First-principles data

rev-vdW-DF2 run on NiCp adsorbed on Ni/Si-terminated NiSi(111) precovered with 10.4 O per nm², 1.16 nm² surface supercell (remark: the layer has a lower arrangement that the search missed; the search may have missed a lower arrangement of the layer; may include a further rebuilding of the surface) finished: d_min(Ni–Si), adsorbate Ni to surface Si = 2.24 Å, shortest bond from adsorbate Ni to surface Ni = 2.55 Å, maximum Ni–C bond distance in the adsorbate = 2.26 Å, maximum C–C bond distance in the adsorbate = 1.45 Å